Computed values

Calculations on Br trapped at a vacancy of Ti in TiAl (space group P4/mmm) (Br next to 4 Ti and 8 Al) with r²SCAN (remark: run without spin, though r2SCAN would give the crystal moments) yield a net Bader charge of bromine of -1.02 e and a bromine atomic volume V from Bader partitioning of 21.2 Å3.